Computed values

the clean RuAl(110) surface with an adsorbed Al_2 cluster (lowest-energy 2D structure, lying flat) was studied in DFT-PBEsol, where its shortest Al-Al distance within the cluster equals 3.07 Å, its shortest distance to a surface Ru atom equals 2.37 Å, its net Bader charge on the cluster equals 1.99 e, its net Hirshfeld spin moment on the cluster equals 0.0 μB and its adhesion energy against the free cluster frozen in this shape (positive if bound) equals 7.57 eV.
the Al_3 cluster supported on bare rutile TiO2(110) (lowest-energy 2D structure, lying flat) was studied in r2SCAN+rVV10 (remark: an atom lies within the surface; the lowest form lies wholly beneath the top layer; depends on the slab's thickness), where its shortest Al-Al distance within the cluster equals 2.88 Å, its shortest distance to a surface O atom equals 1.80 Å, its net Bader charge on the cluster equals 7.73 e, its net Hirshfeld spin moment on the cluster equals 0.0 μB and its adhesion energy against the free cluster frozen in this shape (positive if bound) equals 11.17 eV.